Task: estimate the r2SCAN+rVV10 result for a free-standing (-101) film of 8 cation layers cut from monoclinic (P21/c) HfO2 (with 3 HF taken up on each face per 35 Å² cell) (remark: not checked against measurements).
Answer: cation sublattice layer spacing L1–L2 (L1 at the surface, both faces averaged) 1.959 Å, cation sublattice layer spacing L2–L3 (L1 at the surface, both faces averaged) 1.987 Å, cation sublattice layer spacing L3–L4 (L1 at the surface, both faces averaged) 1.965 Å and cation sublattice layer spacing L4–L5 (L1 at the surface, both faces averaged) 1.968 Å

Q: What does r2SCAN+rVV10 give for an M-phase (P21/c) ZrO2 (-101) film with 4 layers of metal ions and vacuum on both sides (nothing adsorbed on either face) (remark: not checked against measurements; the film left that phase as it relaxed, and what it became depends on the search)?
A: The cation sublattice layer spacing L1–L2 (L1 at the surface, both faces averaged) is 1.798 Å and the cation sublattice layer spacing L2–L3 (L1 at the surface, both faces averaged) is 1.656 Å.

Q: What does r2SCAN+rVV10 give for a free-standing (001) film of 6 cation layers cut from polar orthorhombic (Pca21) Hf0.5Zr0.5O2 (polar axis c, Hf and Zr in alternate planes, 1×2 cell, with 3 × (OH⁻ added on the positive face and H⁺ added on the negative face) per 53 Å² cell) (remark: not checked against measurements)?
A: The vertical distance from cation layer 1 to cation layer 2, counted from the surface with positive bound charge is 2.537 Å, the vertical distance from cation layer 2 to cation layer 3, counted from the surface with positive bound charge is 2.536 Å, the vertical distance from cation layer 3 to cation layer 4, counted from the surface with positive bound charge is 2.538 Å, the vertical distance from cation layer 4 to cation layer 5, counted from the surface with positive bound charge is 2.540 Å and the vertical distance from cation layer 5 to cation layer 6, counted from the surface with positive bound charge is 2.535 Å.